We ran transition-state theory on rev-vdW-DF2//r2SCAN+rVV10 on the reaction O-H* + HfI4 → O-HfI3* + HI at a full inhibitor layer of bis(dimethylamino)dimethylsilane (bound by SiMe2(NMe2)2 + H* → SiC4H12N* + C2H7N; 2.1 per nm²), less one molecule per cell, on amorphous SiO2 with 4.1 OH per nm² (1.45 nm² cell, gas at 10 Pa) (remark: not checked against measurements; an unconfirmed saddle; one patch of a glass that a learned potential made; the reference layer relaxed to a lower form; the slab has a lower form; with estimated vibrations) and found that its activation energy for reaction out of the adsorbed state from the Arrhenius equation at 250 °C is 0.49 eV, its log10 k_fwd (k_fwd in s⁻¹, adsorbed reactant) at 250 °C is 8.4, its base-10 logarithm of the reverse rate coefficient in s⁻¹ at 250 °C is 10.2 and its log10 of the reaction probability at 250 °C is -4.6.